Simulation summary

[r²SCAN] Sc3Se2S2 (space group C2/m): stiffness matrix element C46 = -2.9 GPa
[r²SCAN] Mn4Pt15Zn (space group P4/mmm, no. 123): DOS at E_F with SOC = 0.78 per eV per atom, atomisation energy per atom including spin-orbit effects = 5.04 eV atom⁻¹
[r²SCAN] Fe2Ge (space group P-3m1, no. 164): absorption cross section per unit volume of a small sphere in water from 400 to 700 nm = 19 μm²/μm³, absorption cross section per unit volume of a small sphere in water from 700 to 1350 nm = 5.9 μm²/μm³
[r2SCAN+rVV10] C20H10La2O18 (space group P-1, no. 2): hole eff. mass (b direction) = 2.1 m₀